When H(i)-F(O) in monoclinic HfO2 (P21/c, No. 14) (charge state -2, at the O site coordinated by 4 Hf at 2.14–2.25 Å) is calculated with DFT (r2SCAN) (remark: such values missed their lab check, which had only other elements; the frozen core may make Hf's shifts 10 to 20% too large), the initial-state shift in Hf 4f core-electron binding energy (ΔCEBE) from its perfect-crystal value, for a single atom 1.8 Å from the defect center is -0.45 eV, the initial-state shift in Hf 4f core-electron binding energy (ΔCEBE) from its perfect-crystal value, for a single atom 1.9 Å from the defect center is -0.66 eV, the initial-state shift in Hf 4f core-electron binding energy (ΔCEBE) from its perfect-crystal value, for a single atom 2.4 Å from the defect center is -1.21 eV, the initial-state shift in Hf 4f core-electron binding energy (ΔCEBE) from its perfect-crystal value, for a single atom 2.5 Å from the defect center is -0.75 eV and the initial-state shift in Hf 4f core-electron binding energy (ΔCEBE) from its perfect-crystal value, for a single atom 4.7 Å from the defect center is -0.58 eV.